DFT results

optB88-vdW//rev-vdW-DF2 run on the reaction SiBr3I* → SiBr3* + I* on Si/Ti-terminated C54-TiSi2(131) (axes a < b < c) (remark: the same calculation in rev-vdW-DF2 missed its lab check; it probably has a faster way to split; no saddle, as the path falls straight to the products; the top lies below the separated reactants or products) finished: energy of the proposed path's top relative to the gas-phase reactant = -2.67 eV
RPBE//rev-vdW-DF2 run on the reaction RhF6* → RhF5* + F* on Rh(111) precovered with 9.9 O per nm², 1.01 nm² cell (remark: the barrier may be too high, as the path starts above the reactants' lowest state; the layer rearranges into a higher form than its reference, and a lower one may exist; the search may have missed a lower arrangement of the layer; any barrier to entering the layer is left out; no saddle was found on the path) finished: energy of the proposed path's top relative to the gas-phase reactant = 0.44 eV
RPBE//rev-vdW-DF2 run on reaction AlH3(N(CH3)3)* → AlH3* + N(CH3)3* on Al-terminated γ-TiAl(110) precovered with 6.6 I per nm², surface cell area 1.37 nm² (remark: the surface itself rearranges; the layer rearranges into a higher form than its reference, and a lower one may exist; may include a further rebuilding of the surface; any barrier to entering the layer is left out; no saddle, and the path may rise further) finished: energy of the proposed path's top relative to the gas-phase reactant = 1.03 eV
RPBE//rev-vdW-DF2 run on reaction Mo((CH3)3CN)2Cl2* → Mo((CH3)3CN)2Cl* + Cl* on Mo(110) precovered with 9.1 NH per nm², surface cell area 1.75 nm² (remark: the layer has a lower arrangement that the search missed; the barrier may be far too high, as the path may not begin at the reactant's lowest pose; no saddle was found on the path) finished: energy of the proposed path's top relative to the gas-phase reactant = 0.79 eV
RPBE//rev-vdW-DF2 run on the reaction CoCp(CO)2* → CoCp(CO)* + CO* on Co/Si-terminated CoSi(100) precovered with 2.6 N(CH3)2 per nm², 1.56 nm² cell (remark: no saddle, as the path falls straight to the products) finished: energy of the proposed path's top relative to the gas-phase reactant = 0.79 eV
r2SCAN+rVV10//rev-vdW-DF2 run on decomposition of surface-bound O3 to surface-bound O2 and O on Ru(0001) already carrying 9.8 O adatoms per nm², surface cell area 1.02 nm² (remark: the same calculation in rev-vdW-DF2 missed its lab check on clean surfaces' barriers; any barrier to entering the layer is left out; no saddle was found on the path) finished: energy of the proposed path's top relative to the gas-phase reactant = -3.03 eV
optB88-vdW//rev-vdW-DF2 run on reaction Ir(C2H4)2(Cp)* → Ir(cyclo[CCHCHCHCH])(C2H4)2* + H* on Ir(111) precovered with 5.0 O per nm², surface cell area 1.61 nm² (remark: the same calculation in rev-vdW-DF2 missed its lab check on clean surfaces' barriers; the barrier may be too low, as DFT didn't follow the whole path; any barrier to entering the layer is left out; no saddle, as the path falls straight to the products) finished: energy of the proposed path's top relative to the gas-phase reactant = -0.96 eV
r2SCAN+rVV10//rev-vdW-DF2 run on dissociation of adsorbed Si3H8 into adsorbed SiH3SiH2SiH2 and H on the Cl-covered, Si-terminated NbSi2(10-12) surface (9.1 Cl nm⁻²), surface cell area 1.53 nm² (remark: the same calculation in rev-vdW-DF2 missed its lab check on clean surfaces' barriers; the layer has a lower arrangement that the search missed; the surface itself rearranges; the layer rearranges into a higher form than its reference, and a lower one may exist; the search may have missed a lower arrangement of the layer; may include a further rebuilding of the surface; the barrier may be far too high, as the top wasn't joined to the reactant; getting through the layer probably has a higher barrier; no saddle, as the path falls straight to the products; further bonds break past the saddle) finished: energy of the proposed path's top relative to the gas-phase reactant = 0.19 eV